Calculated properties

Q: What does rev-vdW-DF2//r²SCAN+rVV10 give for the reaction MoCl5 → MoCl4* + Cl* at a full inhibitor layer of isopropanol (bound by iPrOH → C3H7O* + ½ H2; 5.0 per nm²) on bare TiN(100) slab (lateral cell area: 1.78 nm²) (remark: not checked against measurements; a product has no bond to the surface, and might desorb)?
A: The ΔE$_{rxn}$ (separated reactants → adsorbed products) is -1.68 eV.

Q: What does HSE06-D3(BJ)//r²SCAN+rVV10 give for the reaction O-H* + CoCp2 → O-Co(C5H5)* + CpH (CoCp2 = bis(cyclopentadienyl)cobalt) on amorphous HfO$_2$ film surface with an areal OH density of 6.7/nm² (lateral cell area: 1.19 nm²) (remark: not checked against measurements; its electronic state is in doubt; one patch of a glass that a learned potential made)?
A: The ΔE$_r$ for non-interacting reactants going to non-interacting products is -0.48 eV and the desorption energy E$_{des}$ of the gas-phase product is -0.06 eV.